GGA-PBEsol predicts that an individual Zn atom on the (111) surface of Ir (remark: the same calculation in r2SCAN+rVV10 missed its lab check on barriers) has a hopping diffusion barrier in the easiest direction of 0.137 eV.

DD-RSH-CAM predicts that a Li-on-Zr substitution (Li_Zr) in PZT 50/50 (Pb2ZrTiO6) (R3m, rhombohedral) has a distance from the Li atom to its nearest neighbour, O (charge 0) of 1.89 Å, a displacement of the Li atom from the lattice site (charge 0) of 0.49 Å, a distance from the Li atom to its nearest neighbour, O (charge -3) of 1.97 Å and a displacement of the Li atom from the lattice site (charge -3) of 0.09 Å.

HSE06 on r2SCAN geometries predicts that an O atom (bonded to 3 Ga at 1.82 to 1.92 Å) (the higher in coupling of 2 such) in amorphous oxide of Ga and Zn in the atomic ratio 5:1 (no defects, quench #4) (remark: such values missed their lab check; a learned potential made the glass) has a quadrupole coupling C_Q of ¹⁷O of 5.90 MHz.

TASK gives W-on-Ga substitutional defect near the amorphous Al2O3/amorphous InGa3Zn2O8 heterointerface (depth in a-InGa3Zn2O8 = 6.4 Å, relative to interface 1) (remark: one site in one model; the glass itself may hold the carrier; includes a wider rearrangement of the stack; an unsure charge correction) a transition level above valence band of amorphous InGa3Zn2O8 (+3/+2) of 2.01 eV.